{"formula": "Ti₂Co₃NiSiGe₃", "sg": "P1", "xc": "hybrid DFT (HSE06)", "volume per atom [Å3/atom]": 13.3}
{"formula": "BaSrScNbO6", "sg": "R3", "xc": "DFT-PBEsol", "volume per atom [Å3/atom]": 13.4}